Simulation summary

| Crystal | Space group | Case | Theory | Remark | Result |
|---|---|---|---|---|---|
| HfSi2GeO8 | Cmm2 | at 4.5 GPa | r²SCAN | - | static dielectric constant 30.7 |
| BiSb3Se4Te2 | R3m | - | HSE | - | computed band gap 0.80 eV |
| CuAuZnGeTe4 | I-4 | - | GGA-PBEsol | - | computed band gap 0.00 eV |
| Zn2AlNO2 | Cmc2_1 | - | SevenNet-l3i5 (machine-learned potential) | without LO-TO splitting | highest zone-center phonon frequency 765 cm⁻¹ |